We ran r2SCAN+rVV10 on Laves phase CsBi2 (Fd-3m) and found that its ΔE_f is -0.40 eV atom⁻¹.
When RbAg3Cd2 (Cmcm, No. 63) is calculated with r2SCAN, the ΔE_f is -0.05 eV atom⁻¹.
When CaHg3 (P6_3/mmc, No. 194) is calculated with r2SCAN, the ΔE_f is -0.43 eV atom⁻¹. Measurements on it find a formation enthalpy of -180 kJ/mol (298 K, Knudsen effusion mass spectrometry).
We ran r2SCAN on ScInS3 (I4_1md, No. 109) and found that its ΔE_f is -1.46 eV atom⁻¹.